Computed values

When Al₃GaTe₆ (P1, No. 1) is calculated with DFT (r2SCAN), the formation energy is -0.51 eV per atom. We ran DFT (r2SCAN) on O₂Ti (P3̄1m, No. 162) and found that its formation energy is -3.26 eV per atom. In experiments on O2Ti (rutile, P42/mnm), the formation enthalpy is -218 kcal/mol, or -3.151 eV/atom (298 K).